Calculated properties

| compound | space group | functional | result |
|---|---|---|---|
| NiMn$_2$O$_6$ | P$\bar{3}$1m | r2SCAN+U | 3d orbital population per Ni atom (occupied states) 8.1; nickel 3d band centre (filled states only, Fermi level at zero) -2.95 eV; 3d orbital population per Mn atom (occupied states) 4.7; manganese 3d band centre (filled states only, Fermi level at zero) -4.45 eV; 2p orbital population per O atom (occupied states) 4.8; oxygen 2p band centre (filled states only, Fermi level at zero) -3.50 eV |
| C5H10ClNO | P212121 | r2SCAN+rVV10 | 2p orbital population per N atom (occupied states) 2.9; centroid of the occupied N 2p PDOS (E$_{VBM}$ = 0) -4.51 eV; 3p orbital population per Cl atom (occupied states) 5.7; centroid of the occupied Cl 3p PDOS (E$_{VBM}$ = 0) -0.24 eV |
| RbPb$_2$NpI$_8$ | P2/m | r2SCAN+U | 5f orbital population per Np atom (occupied states) 4.2; centroid of the occupied Np 5f PDOS (E$_{VBM}$ = 0) -0.54 eV; 5p orbital population per I atom (occupied states) 5.3; centroid of the occupied I 5p PDOS (E$_{VBM}$ = 0) -1.47 eV |
| C$_4$H$_8$BF$_4$LiO | P2$_1$/c | r2SCAN+rVV10 | 1s orbital population per H atom (occupied states) 0.7; centroid of the occupied H 1s PDOS (E$_{VBM}$ = 0) -4.36 eV; 2p orbital population per B atom (occupied states) 0.8; centroid of the occupied B 2p PDOS (E$_{VBM}$ = 0) -6.99 eV; 2p orbital population per C atom (occupied states) 2.9; centroid of the occupied C 2p PDOS (E$_{VBM}$ = 0) -3.93 eV |
| Rb$_3$Na$_3$ZnF$_8$ | R$\bar{3}$m | r2SCAN | 4p orbital population per Rb atom (occupied states) 6.0; centroid of the occupied Rb 4p PDOS (E$_{VBM}$ = 0) -8.26 eV; 3d orbital population per Zn atom (occupied states) 10; centroid of the occupied Zn 3d PDOS (E$_{VBM}$ = 0) -2.62 eV; 2p orbital population per F atom (occupied states) 5.8; centroid of the occupied F 2p PDOS (E$_{VBM}$ = 0) -1.44 eV |
| Ba8IrPt2In | P2/m | r2SCAN | 5s orbital population per In atom (occupied states) 1.7; indium 5s band centre (filled states only, Fermi level at zero) -5.07 eV; 5p orbital population per In atom (occupied states) 3.1; indium 5p band centre (filled states only, Fermi level at zero) -0.78 eV |
| NaMnCl4 | C2/c | r2SCAN+U+rVV10 | 3d orbital population per Mn atom (occupied states) 5.1; centroid of the occupied Mn 3d PDOS (E$_{VBM}$ = 0) -3.36 eV; 3p orbital population per Cl atom (occupied states) 5.5; centroid of the occupied Cl 3p PDOS (E$_{VBM}$ = 0) -1.61 eV |
| Ba$_3$YSb$_2$O$_9$ | P$\bar{3}$m1 | r2SCAN | 5p orbital population per Sb atom (occupied states) 1.2; antimony 5p band centre (filled states only, Fermi level at zero) -7.10 eV; 2p orbital population per O atom (occupied states) 5.1; oxygen 2p band centre (filled states only, Fermi level at zero) -4.86 eV |